DFT results

With harmonic transition-state theory on optB88-vdW//rev-vdW-DF2, we obtain for SiH4* dissociation to SiH3* + H* on Cl/Rh(111) with 7.0 Cl atoms/nm² (supercell area of 1.01 nm²) (remark: the same calculation in rev-vdW-DF2 missed its lab check on clean surfaces' barriers; an adsorbed state may be short-lived) a 300 °C reverse rate constant per site at unit coverages, log10(k/s⁻¹) of 12.7.

Calculations on an O atom (bonded to 4 In; 2.66 Å from the defect) at an O vacancy holding one H (charge +1; as H on metal; the missing O was bonded to 2 In and 2 Ga; nearest metals Ga at 2.1 Å, In at 2.2 Å, In at 2.2 Å, Ga at 2.4 Å and In at 3.5 Å) in amorphous oxide with a metal composition of In:Ga:Zn = 3:2:1 with HSE06 on r2SCAN geometries (remark: such values missed their lab check; a learned potential made the glass) yield an oxygen-17 quadrupolar coupling C_Q of -2.02 MHz.

Calculations on the reaction N2H4* → 2 NH2* on Mo(110) precovered with 1.7 PhEt per nm² (1.75 nm² cell, PhEt: ethylbenzene) with harmonic transition-state theory on RPBE//rev-vdW-DF2 (remark: the search may have missed a lower arrangement of the layer; any barrier to entering the layer is left out) yield a log10 of the reactive sticking coefficient at 300 °C, neglecting site blocking by the layer of -3.3.

Calculations on the gas-phase reaction In(allyl)Me2 → InMe2 + allyl with PBE0-D3(BJ) (remark: not checked against measurements) yield a BDE_298 of 192.2 kJ mol⁻¹ and an entropy of reaction at 298 K and 1 bar of 158 J/(mol K).

Calculations on MoCl5 adsorbed on a full inhibitor layer of bis(dimethylamino)dimethylsilane (bound by SiMe2(NMe2)2 + H* → SiC4H12N* + C2H7N; 1.9 per nm²), less one molecule per cell, on non-crystalline RuO2 skin on Ru(0001) carrying 3.8 OH groups per nm² (native oxide of ruthenium, modelled) (lateral cell area 1.57 nm², under 10 Pa of gas) with transition-state theory on rev-vdW-DF2//r2SCAN+rVV10 (remark: not checked against measurements; its electronic state is in doubt; one patch of a glass that a learned potential made; with estimated vibrations) yield a log10 of the equilibrium fractional coverage by the intact molecule at 400 °C, ignoring reactions of 0.0.

Calculations on Mo-site Re in free-standing 2H-MoSe2 single layer with rev-vdW-DF2 yield an equilibrium charge state at midgap of 1 e.

With DFT-r2SCAN, we obtain for Mo substituting for Si at the coincidence interface of tetragonal MoSi2(110) with N-terminated WC-type TaN(0001) (one antisite atom per 0.71 nm², matched at 4:9 surface cells, rotated by 0.1°, TaN strained by 2.8% and 2.5%) (remark: not checked against measurements; an idealized interface, with no sites tried inside the TaN) a segregation energy at the most stable site, relative to a substitutional site in bulk MoSi2 (negative = favorable segregation) of -3.30 eV.

With HSE06-D3//r2SCAN+rVV10, we obtain for CoCp(CO)2 adsorbed on bare monoclinic ZrO2(-111) (coverage 0.75 per nm², intact) (remark: not checked against measurements) an E_ads (negative for stable adsorption) of -1.54 eV.

With B2GP-PLYP-D3(BJ)//ωB97X-D3(BJ), we obtain for the gas-phase dissociation BCl2(NEtMe) → BCl(NEtMe) + Cl (remark: not checked against measurements) a 0 K bond dissociation energy of 5.09 eV.

With rev-vdW-DF2 on r2SCAN+rVV10 geometries, we obtain for the reaction Si-H + HCl → Si-Cl + H2 of one molecule with one Si-H bond in amorphous SiCN:H with a hydrogen content of 39 at.% (simulation cell Si36N22C28H54) (one site selected as typical, initial bond length 1.49 Å, attacked Si linked to 2 H and 2 C, leaving-group H to 1 Si) (remark: the same calculation in r2SCAN+rVV10 missed its lab check on reaction energies; the glass is a bond-switching model) a final-state energy relative to the free reactant molecule and pristine glass (by-product in the gas phase, negative if exoergic) of -0.91 eV.

With dielectric-dependent range-separated hybrid r2SCAN, we obtain for isolated Au adatom on an unsupported 1T-SnSe2 monolayer (remark: depends on the cell's size; such values missed their lab check) a (0/-1) level relative to the valence band maximum of 2.03 eV, a (0/-1) level's depth below the conduction band minimum of 0.33 eV and an ε(0/-1) vs. vacuum of -5.01 eV.

With DFT-r2SCAN, we obtain for 3C-SiC:Ga (F-43m, [Ga] = 3.0×10²¹ cm⁻³, 6.25% of Si sites) (periodic dopants in charge state q = 0, undoped lattice parameters from r2SCAN, w/o SOC) (remark: not checked against measurements) a number of free holes contributed by each dopant atom of 1.

With r2SCAN+rVV10, we obtain for the reaction Si-N + HF → Si-F + H-N of one molecule with one Si-N bond in amorphous SiCN:H with a hydrogen content of 21 at.% (simulation cell Si46N32C26H28) (attack on Si bonded to 1 H and 3 N, at one 1.77 Å bond chosen for a low-energy TS, the leaving N linking 3 Si with angles of 113° and 116° to that bond) (remark: not checked against measurements; the glass is a bond-switching model; this glass's gap and easiest reactions may be those of defects) a ΔE(free molecule + empty glass → pre-reaction complex) of -0.54 eV.

With r2SCAN-D4//PBE0-D3(BJ), we obtain for the gas-phase reaction Ti(NEtMe)4 → Ti(NHMe)(NEtMe)3 + C2H4 (remark: not checked against measurements) an enthalpy of reaction at 298 K of 85.1 kJ mol⁻¹.

With ωB97M-V//ωB97X-D3(BJ), we obtain for the gas-phase ion-pair formation e⁻ + Cu(NEtMe) → Cu⁻ + NEtMe⁺ (rearranged) + e⁻ (remark: not checked against measurements) a reaction threshold energy from thermochemistry at 0 K of 6.00 eV.

With PBEsol on r2SCAN+rVV10 geometries, we obtain for a free-standing (110) film of 3 cation layers cut from polar orthorhombic (Pca21) Hf0.5Zr0.5O2 (polar axis c, Hf and Zr in alternate planes, bare) (remark: not checked against measurements; it may have no barrier to the lower form; only metastable) a surface energy (mean of both faces) of 1.82 J m⁻², an excess energy over the monoclinic bulk crystal (space group P21/c) of 1448.4 meV per cation and a size of the vacuum-level shift from one face to the other of 0.05 eV.

With DFT-HSE06, we obtain for Ga-site Ir in indium gallium zinc oxide (InGaZnO4) [P2/m, monoclinic] (Ga and Zn ordered in rows, charge +1, spin 1/2, about Cs symmetry, nucleus: Ga with 5 O at 1.89 to 2.23 Å, 3.16 Å from the atom with the most spin) (remark: the isotropic part lacks core polarization) a ⁶⁹Ga isotropic hyperfine coupling of -10.7 MHz and a b(⁶⁹Ga) (axial hf term, A∥ = a + 2b) of 0.33 MHz.

Calculations on the gas-phase ion-pair formation e⁻ + SnMe(NH2)2 → Sn(NH2)2⁺ + CH3⁻ + e⁻ with B2GP-PLYP-D3(BJ)//ωB97X-D3(BJ) (remark: not checked against measurements) yield a reaction threshold energy from thermochemistry at 0 K of 9.25 eV.

Calculations on the gas-phase ligand exchange Zn(CH3)2 + SiH2Cl2 → Zn(CH3)Cl + SiH2ClCH3 with transition-state theory with Eckart tunneling on ωB97M-V//ωB97X-D3(BJ) (remark: not checked against measurements) yield a log10(k∞/cm³ molecule⁻¹ s⁻¹) at 100 °C of -28.3, a log10(k∞/cm³ molecule⁻¹ s⁻¹) at 200 °C of -25.3, a log10(k∞/cm³ molecule⁻¹ s⁻¹) at 300 °C of -23.4 and a log10(k∞/cm³ molecule⁻¹ s⁻¹) at 400 °C of -22.0.

With transition-state theory on ωB97M-V//r2SCAN+rVV10, we obtain for the reaction N-AlEt2* + NH3 + NH3 → N-AlEt(NH2)* + C2H6 + NH3 (co-reactant's ligand exchange; following N-H* + AlEt3 → N-AlEt2* + C2H6; the grafted Al is bonded to one N and one NH2 of the surface) on AlN(10-10) with adsorbed NH2 (one per top Al) and H (one per top N) (0.93 nm² supercell) (remark: r2SCAN+rVV10 missed its lab check on barriers; a higher saddle may lie on the way; a lower path may exist) a log10 of the rate constant in s⁻¹ from the adsorbed state at 100 °C of -15.0, a log10 of the rate constant in s⁻¹ from the adsorbed state at 200 °C of -9.7, a log10 of the rate constant in s⁻¹ from the adsorbed state at 300 °C of -6.2 and a log10 of the rate constant in s⁻¹ from the adsorbed state at 400 °C of -3.7.

Calculations on TS2 (Si–O hydrolysis assisted by NH3, SiO2 model cluster Si(OH)F2-OSiH3, aqueous phase) (3 further explicit waters, etchant at 1 mol/L, associative path; at this point: Si-O breaks) with B3LYP-D4/C-PCM yield a Si–O(leaving group) distance of 2.576 Å and a magnitude of the imaginary vibrational frequency of 110 cm^-1.

Calculations on an O atom (bonded to 4 In; 2.53 Å from the defect) at interstitial H (charge +1; as a hydroxyl; nearest metals In at 2.7 Å, In at 2.7 Å, In at 2.7 Å, In at 2.8 Å and In at 2.9 Å) in amorphous In2O3 with DFT-r2SCAN (remark: not checked against measurements; a learned potential made the glass; without the cell's charged background, about 0.2 eV higher per unit of positive charge; with the core hole its sign may differ) yield a ΔEB(O 1s, initial state) with respect to the pristine-film O average of -0.22 eV and an initial-state O 1s core-level binding energy shift relative to the same atom in the defect-free structure of 0.07 eV.

Calculations on the reaction O-H* + Ru(chd)(CO)3 → O-Ru(CO)3(chd·H)* (Ru(chd)(CO)3 = tricarbonyl(1,3-cyclohexadiene)ruthenium) on β-Si3N4(0001) with 6.0 OH/nm² and 6.0 NH/nm² (surface cell area 1.50 nm²) with HSE06-D3(BJ)//r2SCAN+rVV10 (remark: not checked against measurements; the slab has a lower form) yield a reaction energy to the adsorbed products, relative to the separated reactants of 0.02 eV.

Calculations on the gas-phase dissociative ionization e⁻ + AlBr3(thf) → AlBr3 + THF⁺ + 2 e⁻ (thf: tetrahydrofuran) with PBE0-D3(BJ)//ωB97X-D3(BJ) (remark: not checked against measurements) yield a reaction threshold energy from thermochemistry at 0 K of 10.57 eV.